Calculated properties

Q: What does r²SCAN+rVV10 shifted to the HSE06 gap give for K$_{3}$Sn$_{2}$Br$_{7}$ (I4/mmm)?
A: The refractive index for 589 nm light polarised normal to the c axis is 2.53 and the n$_{c}$(589 nm) is 2.27.